Relaxed structures from a DFT study of these cases:
- N on C's site with added H near the interface of SiO2 on the polar faces of 4H-SiC
- N on C's site near the interface of SiO2 on the polar faces of 4H-SiC

They can include metastable forms and reference structures, such as a clean host or a free molecule. Learned potentials proposed many of the starting structures, and made any amorphous part.

A periodic cell (C90H9NO63Si120, charge +1, net moment 1 μB), relaxed in r2SCAN:
283
Lattice="11.0972 0 0 -0.4268 11.089 0 -0.8096 0.6209 25.9901" pbc="T T T"
C 4.06 4.632 0.503
C 4.93 1.631 0.645
C 3.17 7.622 0.625
C 7.96 1.038 0.732
C 0.971 5.298 0.725
C 6.157 6.86 0.698
C 8.276 9.023 0.699
C 10.85 0.108 0.759
C 1.884 2.379 0.757
C 10.012 3.048 0.783
C 7.032 3.887 0.775
C 9.183 6.063 0.812
C 0.182 8.285 0.8
C 5.302 9.813 0.78
C 2.316 10.556 0.754
Si 3.625 2.896 1.226
Si 2.753 5.85 1.164
Si 6.594 2.172 1.34
Si 5.737 5.128 1.287
Si 7.853 7.318 1.346
Si 4.876 8.081 1.325
Si 1.895 8.815 1.336
Si 7.033 10.318 1.261
Si 1.458 0.657 1.372
Si 0.604 3.576 1.378
Si 8.737 4.314 1.384
Si -0.226 6.582 1.431
Si 9.982 9.496 1.37
Si 4.031 11.04 1.354
Si 9.633 1.361 1.487
C 2.75 5.839 3.127
C 6.593 2.149 3.233
C 3.618 2.895 3.161
C 5.728 5.109 3.194
C 7.875 7.315 3.233
C 4.877 8.069 3.215
C 1.904 8.801 3.23
C 7.033 10.308 3.188
C 4.033 11.033 3.239
C 1.467 0.665 3.258
C 9.601 1.385 3.327
C 0.619 3.606 3.263
C 8.735 4.353 3.262
C -0.222 6.568 3.289
C 10 9.517 3.256
Si 6.17 0.425 3.85
Si 3.182 1.177 3.847
Si 5.308 3.385 3.833
Si 2.341 4.122 3.818
Si 7.438 5.591 3.849
Si 4.447 6.338 3.818
Si 1.496 7.068 3.847
Si 6.591 8.567 3.828
Si 0.209 1.892 3.915
Si 8.299 2.63 3.881
Si 10.445 4.841 3.888
Si 9.581 7.801 3.883
Si 3.605 9.303 3.856
Si 0.618 10.023 3.874
Si 8.726 10.747 3.889
C 5.31 3.381 5.742
C 2.345 4.12 5.742
C 7.442 5.593 5.748
C 4.453 6.341 5.73
C 6.589 8.561 5.734
C 6.168 0.416 5.752
C 3.18 1.172 5.759
C 0.199 1.895 5.796
C 8.298 2.63 5.77
C 10.443 4.846 5.773
C 1.493 7.069 5.75
C 9.584 7.804 5.772
C 3.606 9.3 5.76
C 0.621 10.026 5.776
C 8.725 10.753 5.776
Si 1.477 0.665 6.399
Si 9.578 1.392 6.384
Si 6.584 2.14 6.356
Si 3.615 2.887 6.384
Si 0.639 3.625 6.381
Si 8.728 4.36 6.371
Si 5.729 5.112 6.357
Si 2.763 5.841 6.382
Si -0.217 6.576 6.371
Si 7.865 7.325 6.361
Si 4.885 8.065 6.368
Si 1.905 8.794 6.387
Si 10.009 9.528 6.396
Si 7.017 10.273 6.381
Si 4.032 11.025 6.368
C 7.862 7.331 8.244
C 1.472 0.67 8.298
C 9.574 1.391 8.264
C 6.588 2.153 8.251
C 3.623 2.875 8.312
C 0.647 3.625 8.267
C 8.733 4.359 8.258
C 5.725 5.117 8.25
C 2.76 5.838 8.288
C -0.212 6.58 8.254
C 4.885 8.065 8.271
C 1.905 8.793 8.286
C 10.012 9.534 8.288
C 7.025 10.268 8.274
C 4.008 11.013 8.28
Si 6.995 3.875 8.838
Si 9.163 6.116 8.834
Si 7.867 0.914 8.914
Si 4.904 1.632 8.909
Si 1.908 2.396 8.928
Si 10.04 3.104 8.857
Si 4.037 4.61 8.921
Si 1.052 5.346 8.916
Si 6.163 6.837 8.893
Si 3.189 7.564 8.921
Si 0.195 8.299 8.907
Si 8.3 9.041 8.907
Si 5.311 9.789 8.919
Si 2.314 10.519 8.915
Si -0.672 11.265 8.913
H 6.142 0.444 9.601
C 10.053 3.094 10.723
C 6.966 3.842 10.697
C 9.156 6.119 10.686
C 7.861 0.929 10.845
C 1.92 2.402 10.84
C 4.043 4.595 10.836
C 1.05 5.343 10.832
C 6.162 6.837 10.796
C 3.192 7.566 10.833
C 0.193 8.3 10.802
C 8.292 9.047 10.809
C 5.301 9.8 10.844
C 2.331 10.542 10.811
C -0.677 11.277 10.811
N 4.862 1.668 10.904
Si 8.732 4.354 11.116
Si 1.459 0.676 11.429
Si 5.768 5.103 11.41
Si -0.26 6.562 11.414
Si 7.879 7.301 11.407
Si 1.895 8.798 11.436
Si 10.01 9.543 11.415
Si 9.589 1.432 11.477
Si 6.619 2.18 11.481
Si 3.578 2.921 11.527
Si 0.604 3.626 11.474
Si 2.759 5.843 11.473
Si 4.894 8.057 11.487
Si 7.024 10.274 11.47
Si 4.006 10.983 11.507
C 8.73 4.339 12.841
C 1.469 0.679 13.282
C 5.81 5.084 13.286
C -0.291 6.535 13.316
C 7.896 7.272 13.304
C 1.874 8.8 13.308
C 10.012 9.56 13.284
C 6.599 2.177 13.386
C 0.56 3.627 13.425
C 2.78 5.861 13.377
C 4.915 8.059 13.426
C 7.017 10.28 13.352
C 4.016 10.996 13.402
C 9.577 1.454 13.453
C 3.583 2.916 13.464
Si 7.631 5.441 13.82
Si 8.352 2.883 13.903
Si 10.189 4.795 13.871
Si 4.55 6.301 13.949
Si 1.414 7.075 13.918
Si 9.591 7.817 13.874
Si 0.611 10.047 13.91
Si 6.166 0.426 13.987
Si 3.151 1.149 13.983
Si 0.221 1.876 14.019
Si 5.341 3.422 13.985
Si 6.66 8.526 13.993
Si 8.727 10.777 13.959
Si 2.237 4.202 14.064
Si 3.549 9.213 14.054
C 8.707 4.406 15.168
H 1.254 7.153 15.364
O 9.534 7.95 15.502
O 6.041 0.446 15.595
O 2.956 1.03 15.609
O 5.501 3.624 15.611
O 4.795 6.164 15.573
O 6.987 8.566 15.622
O 0.668 10.218 15.553
O 8.731 10.522 15.588
O 0.433 1.666 15.674
O 1.994 4.476 15.677
O 3.323 8.952 15.667
Si 8.485 9.011 16.165
Si 1.53 0.548 16.251
H 8.685 4.442 16.254
Si 5.183 4.914 16.549
H 10.405 1.775 17.128
Si 2.393 5.133 17.122
O 2.44 6.749 17.098
Si 3.076 8.247 17.133
Si 6.217 0.749 17.166
O 7.446 1.784 17.316
O 3.874 4.568 17.426
O 6.276 5.279 17.671
O 8.757 8.964 17.727
O 4.88 1.452 17.762
O 4.542 8.176 17.792
O 1.226 11.507 17.846
O 6.08 10.399 17.865
O 10.006 1.521 17.971
O 2.085 9.108 18.077
O 1.491 4.579 18.341
Si 8.597 2.154 18.397
O 8.72 3.776 18.517
Si 5.577 9.064 18.647
O 8.949 6.482 18.703
Si 8.389 7.985 18.96
Si 1.472 10.324 18.962
O 6.776 8.062 19.054
Si 4.551 2.214 19.164
O 2.989 2.602 19.285
Si 5.886 5.037 19.273
O 5.489 3.481 19.422
Si 8.706 5.076 19.49
Si 1.877 3.7 19.668
H 4.834 5.933 19.74
O 0.053 10.014 19.653
O 8.139 1.454 19.783
O 4.845 9.556 19.984
O 7.234 5.229 20.148
O 0.525 2.989 20.207
O 2.498 10.664 20.188
O 4.961 1.161 20.31
O 9.043 8.584 20.296
O 9.809 4.869 20.644
Si 4.052 10.761 20.688
Si 10.085 9.695 20.829
O 2.43 4.654 20.885
Si 8.658 1.169 21.284
Si -0.519 3.601 21.303
O 9.245 10.991 21.312
O 9.511 2.48 21.731
O 1.05 6.705 21.755
O -0.229 9.036 22.084
O 7.344 0.93 22.218
Si 1.647 5.254 22.18
O 4.518 10.657 22.235
O 0.407 4.222 22.503
Si 0.193 7.643 22.76
Si 5.619 11.518 23.075
O 9.964 6.8 23.203
O 2.529 5.518 23.512
O 5.216 1.566 23.837
O 8.831 4.462 24.1
O 1.139 7.917 24.052
O 4.105 3.7 24.223
O 9.766 2.032 24.317
O 5.083 5.986 24.313
O 3.937 8.179 24.269
O 6.68 8.242 24.277
O 2.391 10.115 24.334
O 8.709 10.373 24.331
O 6.159 10.651 24.316
O -0.002 11.233 24.331
O 2.615 1.585 24.367
Si 9.591 5.879 24.47
Si 3.679 5.177 24.604
Si 4.07 2.204 24.748
Si 5.323 7.511 24.816
Si 2.442 8.559 24.763
Si 7.317 9.666 24.833
Si 1.498 11.317 24.899
Si 9.632 11.624 24.882
Si 8.798 3.122 25.041
O 7.445 2.14 25.325
O -0.094 5.661 25.286
O 8.552 6.766 25.356
H 0.992 3.011 25.651
H 6.255 4.497 25.67
H -0.646 8.858 25.695
H 4.459 10.444 25.677

A periodic cell (C90H9NO63Si120), relaxed in r2SCAN:
283
Lattice="11.0972 0 0 -0.4268 11.089 0 -0.8096 0.6209 25.9901" pbc="T T T"
C 4.065 4.633 0.486
C 4.931 1.631 0.622
C 3.176 7.62 0.605
C 10.854 0.1 0.736
C 7.965 1.032 0.707
C 1.887 2.376 0.732
C 7.038 3.885 0.748
C 0.975 5.296 0.708
C 6.166 6.858 0.673
C 8.283 9.017 0.68
C 2.319 10.552 0.729
C 10.016 3.045 0.76
C 9.188 6.061 0.794
C 0.185 8.28 0.78
C 5.307 9.809 0.756
Si 2.758 5.851 1.148
Si 3.626 2.895 1.207
Si 7.039 10.312 1.242
Si 6.6 2.169 1.314
Si 5.744 5.127 1.268
Si 7.859 7.314 1.334
Si 4.884 8.077 1.306
Si 1.896 8.811 1.316
Si 4.036 11.035 1.33
Si 1.46 0.654 1.35
Si 0.606 3.572 1.358
Si 8.742 4.314 1.363
Si -0.222 6.579 1.418
Si 9.987 9.491 1.357
Si 9.639 1.355 1.466
C 3.62 2.896 3.131
C 2.754 5.843 3.101
C 1.469 0.661 3.231
C 6.604 2.147 3.2
C 0.617 3.603 3.236
C 8.742 4.357 3.234
C 5.735 5.11 3.167
C 7.881 7.313 3.218
C 4.887 8.061 3.189
C 1.904 8.798 3.204
C 10.005 9.514 3.242
C 7.043 10.302 3.162
C 4.038 11.026 3.207
C 9.612 1.377 3.299
C -0.218 6.567 3.274
Si 6.18 0.42 3.817
Si 3.185 1.171 3.816
Si 8.318 2.631 3.845
Si 5.316 3.386 3.801
Si 2.336 4.129 3.785
Si 7.443 5.589 3.837
Si 4.454 6.334 3.804
Si 1.5 7.068 3.836
Si 6.596 8.565 3.818
Si 3.608 9.288 3.824
Si 0.216 1.889 3.899
Si 10.449 4.839 3.876
Si 9.586 7.799 3.876
Si 0.624 10.021 3.861
Si 8.731 10.745 3.878
C 6.18 0.409 5.703
C 3.185 1.167 5.713
C 8.333 2.636 5.712
C 5.32 3.381 5.695
C 2.331 4.138 5.685
C 7.447 5.591 5.735
C 4.46 6.335 5.716
C 1.496 7.07 5.739
C 6.594 8.561 5.724
C 3.606 9.273 5.706
C 0.21 1.892 5.78
C 10.447 4.848 5.761
C 9.588 7.804 5.763
C 0.627 10.026 5.762
C 8.729 10.752 5.764
Si 6.629 2.145 6.28
Si 3.597 2.91 6.303
Si 5.735 5.102 6.349
Si 4.035 10.989 6.299
Si 1.491 0.666 6.39
Si 9.587 1.394 6.374
Si 0.645 3.626 6.371
Si 8.734 4.356 6.363
Si 2.766 5.84 6.371
Si -0.212 6.575 6.369
Si 7.868 7.323 6.359
Si 4.888 8.06 6.359
Si 1.913 8.794 6.379
Si 10.015 9.53 6.392
Si 7.017 10.277 6.38
C 6.647 2.144 8.122
C 3.59 2.912 8.171
C 5.731 5.102 8.246
C 7.863 7.331 8.24
C 4.027 10.97 8.161
C 1.491 0.671 8.291
C 9.58 1.392 8.258
C 0.655 3.623 8.26
C 8.733 4.352 8.252
C 2.767 5.834 8.282
C -0.209 6.581 8.25
C 4.89 8.065 8.266
C 1.915 8.799 8.281
C 10.014 9.538 8.281
C 7.012 10.286 8.283
Si 4.907 1.646 8.542
Si 6.988 3.836 8.835
Si 9.163 6.109 8.834
Si 7.86 0.932 8.904
Si 1.941 2.4 8.919
Si 10.047 3.105 8.856
Si 4.04 4.582 8.914
Si 1.059 5.344 8.914
Si 6.164 6.828 8.894
Si 3.193 7.561 8.92
Si 0.204 8.304 8.904
Si 8.295 9.05 8.906
Si 5.299 9.801 8.912
Si 2.357 10.533 8.908
Si -0.658 11.27 8.912
H 4.974 1.643 9.938
C 10.062 3.092 10.724
C 6.949 3.799 10.713
C 9.154 6.107 10.688
C 7.824 0.945 10.847
C 1.056 5.34 10.828
C 6.159 6.834 10.8
C 3.197 7.557 10.833
C 0.202 8.305 10.799
C 8.291 9.051 10.807
C 5.286 9.837 10.846
C 2.37 10.559 10.823
C -0.672 11.282 10.812
C 1.964 2.402 10.854
C 4.047 4.554 10.851
Si 8.721 4.332 11.128
Si 1.48 0.68 11.432
Si 5.767 5.086 11.418
Si -0.255 6.561 11.408
Si 7.88 7.3 11.403
Si 1.913 8.808 11.437
Si 10.014 9.547 11.411
Si 9.571 1.433 11.472
Si 0.623 3.618 11.474
Si 2.768 5.824 11.476
Si 4.893 8.076 11.484
Si 7.012 10.287 11.46
N 4.871 1.657 11.612
Si 6.581 2.159 11.621
Si 4.023 11.021 11.642
Si 3.612 2.891 11.674
C 8.732 4.327 12.856
C 1.49 0.681 13.297
C 5.815 5.073 13.311
C -0.285 6.539 13.31
C 7.901 7.272 13.301
C 1.879 8.798 13.316
C 10.017 9.561 13.284
C 0.566 3.629 13.431
C 2.777 5.856 13.387
C 4.914 8.05 13.432
C 7.018 10.28 13.354
C 9.591 1.452 13.455
C 6.667 2.185 13.538
C 4.009 10.932 13.538
C 3.554 2.955 13.614
Si 7.643 5.44 13.829
Si 10.201 4.803 13.866
Si 1.418 7.077 13.915
Si 9.596 7.818 13.869
Si 0.618 10.047 13.913
Si 0.229 1.875 14.014
Si 8.385 2.889 13.967
Si 4.548 6.295 13.955
Si 6.659 8.523 13.985
Si 8.731 10.777 13.956
Si 6.175 0.412 14.053
Si 3.165 1.145 14.053
Si 5.356 3.42 14.065
Si 2.222 4.214 14.12
Si 3.547 9.19 14.104
C 8.762 4.44 15.185
H 1.262 7.15 15.363
O 9.534 7.947 15.503
O 4.757 6.175 15.592
O 6.981 8.558 15.62
O 0.654 10.211 15.563
O 8.731 10.515 15.59
O 2.938 1.017 15.677
O 0.415 1.662 15.68
O 5.54 3.662 15.687
O 1.905 4.53 15.718
O 3.295 8.892 15.707
O 5.642 11.452 15.666
Si 8.477 9.003 16.158
Si 1.499 0.541 16.269
H 8.763 4.506 16.27
Si 5.154 4.949 16.589
H 10.394 1.791 17.112
Si 6.219 0.731 17.213
Si 2.348 5.14 17.159
O 2.391 6.754 17.185
Si 3.057 8.234 17.178
O 7.442 1.775 17.343
O 3.834 4.575 17.444
O 6.224 5.337 17.731
O 8.723 8.953 17.73
O 4.88 1.456 17.782
O 4.53 8.163 17.832
O 1.179 11.509 17.87
O 10.014 1.564 17.973
O 6.069 10.404 17.964
O 2.091 9.126 18.122
Si 8.596 2.166 18.404
O 1.46 4.562 18.38
O 8.689 3.789 18.535
O 8.926 6.487 18.732
Si 5.55 9.053 18.7
Si 8.365 7.991 18.976
Si 1.455 10.339 18.984
O 6.756 8.061 19.111
Si 4.545 2.212 19.18
O 2.98 2.587 19.31
Si 5.86 5.05 19.324
O 5.469 3.488 19.449
Si 8.684 5.081 19.514
Si 1.865 3.681 19.692
O 0.035 10.015 19.669
O 8.155 1.456 19.791
H 4.809 5.927 19.83
O 4.788 9.526 20.03
O 0.518 2.97 20.246
O 7.218 5.228 20.189
O 2.468 10.695 20.22
O 4.962 1.152 20.32
O 9.024 8.598 20.307
O 9.802 4.869 20.653
Si 4.026 10.764 20.71
Si 10.071 9.701 20.842
O 2.426 4.637 20.905
Si 8.656 1.175 21.294
Si -0.53 3.604 21.322
O 9.246 11.001 21.337
O 1.046 6.705 21.745
O 9.492 2.491 21.751
O -0.237 9.037 22.091
O 7.335 0.93 22.216
Si 1.64 5.256 22.186
O 4.499 10.668 22.257
O 0.394 4.234 22.52
Si 0.19 7.641 22.754
Si 5.615 11.524 23.079
O 9.959 6.797 23.188
O 2.523 5.536 23.513
O 5.229 1.584 23.837
O 1.138 7.913 24.044
O 8.832 4.458 24.081
O 4.082 3.701 24.196
O 3.939 8.173 24.247
O 6.681 8.244 24.249
O 2.62 1.575 24.34
O 9.782 2.031 24.303
O 5.085 5.982 24.291
O 2.391 10.108 24.31
O 8.709 10.372 24.308
O 6.16 10.651 24.312
O 0.001 11.226 24.306
Si 9.589 5.876 24.455
Si 3.678 5.18 24.594
Si 4.065 2.208 24.733
Si 2.446 8.554 24.748
Si 5.328 7.508 24.796
Si 7.321 9.663 24.818
Si 1.5 11.309 24.877
Si 9.637 11.618 24.864
Si 8.805 3.118 25.024
O 7.457 2.13 25.299
O -0.095 5.663 25.268
O 8.549 6.766 25.335
H 0.992 3.009 25.627
H 6.262 4.5 25.643
H -0.651 8.852 25.675
H 4.466 10.436 25.654

A periodic cell (C90H9NO63Si120, charge +1, net moment 1 μB), relaxed in r2SCAN:
283
Lattice="11.0972 0 0 -0.4268 11.089 0 -0.8096 0.6209 25.9901" pbc="T T T"
C 4.06 4.631 0.504
C 4.929 1.631 0.645
C 3.17 7.621 0.625
C 7.959 1.037 0.732
C 0.97 5.298 0.724
C 6.157 6.859 0.698
C 8.275 9.023 0.699
C 10.849 0.108 0.759
C 1.884 2.378 0.756
C 10.012 3.047 0.782
C 7.031 3.886 0.775
C 9.182 6.063 0.812
C 0.182 8.285 0.8
C 5.301 9.812 0.781
C 2.316 10.556 0.754
Si 3.624 2.895 1.227
Si 2.753 5.849 1.163
Si 6.594 2.171 1.341
Si 5.736 5.127 1.288
Si 7.852 7.317 1.345
Si 4.876 8.081 1.327
Si 1.895 8.814 1.336
Si 7.032 10.317 1.262
Si 1.457 0.657 1.371
Si 0.604 3.575 1.376
Si 8.736 4.313 1.383
Si -0.226 6.581 1.429
Si 9.981 9.495 1.369
Si 4.031 11.039 1.355
Si 9.632 1.36 1.488
C 2.749 5.839 3.125
C 6.592 2.147 3.234
C 3.618 2.894 3.162
C 5.727 5.108 3.194
C 7.874 7.315 3.233
C 4.876 8.068 3.216
C 1.904 8.801 3.231
C 7.032 10.308 3.189
C 4.033 11.032 3.24
C 1.467 0.664 3.257
C 9.6 1.384 3.328
C 0.618 3.605 3.261
C 8.734 4.352 3.261
C -0.222 6.568 3.287
C 9.998 9.517 3.256
Si 3.183 1.175 3.848
Si 5.308 3.384 3.834
Si 2.34 4.121 3.815
Si 7.437 5.591 3.848
Si 4.447 6.338 3.818
Si 1.496 7.067 3.845
Si 6.59 8.567 3.83
Si 6.17 0.425 3.852
Si 0.208 1.891 3.912
Si 8.297 2.629 3.882
Si 10.444 4.84 3.885
Si 9.58 7.8 3.882
Si 3.605 9.304 3.859
Si 0.617 10.021 3.872
Si 8.725 10.746 3.89
C 5.312 3.378 5.745
C 2.343 4.12 5.738
C 7.44 5.592 5.747
C 4.452 6.341 5.73
C 1.493 7.069 5.748
C 6.588 8.562 5.736
C 6.169 0.414 5.754
C 3.182 1.169 5.761
C 0.198 1.894 5.793
C 8.295 2.628 5.772
C 10.441 4.846 5.77
C 9.583 7.803 5.77
C 3.606 9.303 5.764
C 0.619 10.025 5.773
C 8.722 10.751 5.778
Si 1.476 0.663 6.394
Si 9.577 1.391 6.38
Si 6.584 2.135 6.367
Si 3.613 2.888 6.378
Si 0.637 3.625 6.374
Si 8.727 4.359 6.369
Si 5.728 5.111 6.356
Si 2.762 5.841 6.38
Si -0.218 6.575 6.368
Si 7.864 7.324 6.359
Si 4.884 8.065 6.368
Si 1.905 8.794 6.384
Si 10.008 9.527 6.394
Si 7.015 10.273 6.389
Si 4.036 11.026 6.381
C 5.725 5.112 8.248
C 7.86 7.331 8.241
C 1.474 0.667 8.291
C 9.574 1.39 8.26
C 6.581 2.127 8.271
C 3.617 2.879 8.303
C 0.642 3.627 8.259
C 8.73 4.356 8.254
C 2.759 5.838 8.287
C -0.213 6.58 8.251
C 4.884 8.066 8.271
C 1.906 8.794 8.281
C 10.008 9.532 8.284
C 7.012 10.278 8.289
C 4.035 11.026 8.303
Si 6.993 3.866 8.836
Si 9.161 6.115 8.83
Si 7.877 0.912 8.912
Si 4.891 1.653 8.899
Si 1.901 2.396 8.913
Si 10.038 3.105 8.852
Si 4.035 4.609 8.921
Si 1.051 5.346 8.914
Si 6.163 6.834 8.892
Si 3.188 7.563 8.919
Si 0.195 8.299 8.903
Si 8.295 9.043 8.906
Si 5.311 9.782 8.923
Si 2.323 10.52 8.907
Si -0.672 11.262 8.907
C 10.05 3.092 10.719
C 6.971 3.845 10.692
C 9.157 6.12 10.682
C 7.859 0.924 10.828
N 4.917 1.66 10.838
C 1.899 2.407 10.817
C 4.043 4.582 10.835
C 1.05 5.342 10.829
C 6.16 6.835 10.793
C 3.193 7.56 10.831
C 0.191 8.297 10.799
C 8.288 9.045 10.805
C 5.299 9.807 10.834
C 2.322 10.524 10.795
C -0.687 11.27 10.803
Si 8.733 4.356 11.112
Si 1.448 0.668 11.418
Si 5.768 5.099 11.406
Si -0.261 6.561 11.412
Si 7.877 7.3 11.403
Si 1.895 8.789 11.433
Si 10.005 9.539 11.41
Si 9.58 1.427 11.466
Si 6.629 2.175 11.454
Si 3.581 2.888 11.527
Si 0.597 3.629 11.472
Si 2.761 5.835 11.471
Si 4.895 8.064 11.479
Si 7.018 10.277 11.457
Si 4.001 10.996 11.5
H 3.175 1.2 12.131
C 8.733 4.339 12.836
C 1.452 0.672 13.286
C 5.814 5.084 13.282
C -0.29 6.533 13.315
C 7.897 7.271 13.3
C 1.876 8.797 13.307
C 10.012 9.556 13.28
C 7.021 10.279 13.342
C 9.574 1.452 13.444
C 6.597 2.174 13.367
C 0.561 3.626 13.423
C 2.78 5.861 13.375
C 4.917 8.055 13.42
C 4.032 10.978 13.42
C 3.591 2.934 13.492
Si 7.633 5.441 13.816
Si 8.35 2.881 13.892
Si 10.188 4.793 13.869
Si 4.553 6.299 13.945
Si 1.415 7.073 13.917
Si 9.59 7.814 13.871
Si 0.61 10.037 13.911
Si 6.177 0.425 13.984
Si 3.159 1.146 13.986
Si 0.214 1.878 14.019
Si 5.352 3.424 13.985
Si 6.661 8.526 13.987
Si 8.728 10.775 13.952
Si 2.234 4.208 14.068
Si 3.553 9.203 14.055
C 8.706 4.402 15.163
H 1.257 7.151 15.363
O 9.533 7.949 15.499
O 6.059 0.457 15.592
O 2.953 1.022 15.614
O 5.527 3.625 15.611
O 4.795 6.16 15.569
O 6.986 8.569 15.615
O 0.665 10.213 15.552
O 8.732 10.522 15.581
O 0.429 1.664 15.672
O 1.979 4.482 15.678
O 3.322 8.942 15.666
H 8.682 4.436 16.249
Si 8.484 9.012 16.16
Si 1.526 0.544 16.251
Si 5.188 4.912 16.546
H 10.406 1.778 17.132
Si 2.393 5.131 17.122
O 2.442 6.747 17.103
Si 3.077 8.245 17.135
Si 6.221 0.754 17.166
O 7.45 1.788 17.322
O 3.874 4.556 17.413
O 6.274 5.284 17.672
O 8.756 8.966 17.723
O 4.882 1.46 17.757
O 4.544 8.176 17.791
O 1.22 11.505 17.846
O 6.076 10.403 17.865
O 10.01 1.525 17.976
O 2.087 9.108 18.078
O 1.495 4.578 18.345
Si 8.601 2.157 18.402
O 8.722 3.78 18.52
Si 5.577 9.066 18.647
O 8.95 6.485 18.705
Si 8.39 7.989 18.959
Si 1.473 10.324 18.962
O 6.777 8.066 19.053
Si 4.554 2.216 19.162
O 2.991 2.601 19.289
Si 5.886 5.04 19.275
O 5.489 3.485 19.423
Si 8.707 5.08 19.493
Si 1.879 3.699 19.672
H 4.832 5.936 19.741
O 0.055 10.014 19.656
O 8.143 1.457 19.787
O 4.844 9.554 19.984
O 7.233 5.233 20.149
O 0.526 2.991 20.21
O 2.499 10.668 20.186
O 4.967 1.16 20.303
O 9.041 8.589 20.294
O 9.809 4.872 20.647
Si 4.054 10.763 20.685
Si 10.085 9.698 20.831
O 2.433 4.653 20.889
Si 8.66 1.171 21.288
Si -0.518 3.604 21.306
O 9.248 10.994 21.316
O 9.512 2.483 21.734
O 1.05 6.706 21.756
O -0.231 9.036 22.086
O 7.345 0.932 22.222
Si 1.648 5.255 22.183
O 4.519 10.661 22.234
O 0.407 4.224 22.506
Si 0.192 7.643 22.761
Si 5.62 11.52 23.076
O 9.963 6.799 23.203
O 2.529 5.521 23.515
O 5.217 1.567 23.838
O 8.83 4.461 24.1
O 1.138 7.917 24.054
O 4.103 3.699 24.223
O 9.766 2.031 24.317
O 5.083 5.985 24.314
O 3.936 8.178 24.269
O 6.679 8.242 24.278
O 2.391 10.115 24.334
O 8.708 10.373 24.331
O 6.157 10.65 24.316
O -0.002 11.232 24.331
O 2.615 1.583 24.367
Si 9.59 5.878 24.469
Si 3.679 5.177 24.605
Si 4.069 2.204 24.748
Si 5.322 7.51 24.817
Si 2.441 8.558 24.763
Si 7.316 9.666 24.833
Si 1.498 11.316 24.899
Si 9.631 11.623 24.882
Si 8.797 3.121 25.041
O 7.445 2.139 25.325
O -0.094 5.66 25.285
O 8.551 6.765 25.355
H 0.993 3.011 25.651
H 6.253 4.495 25.67
H -0.646 8.859 25.695
H 4.458 10.443 25.678
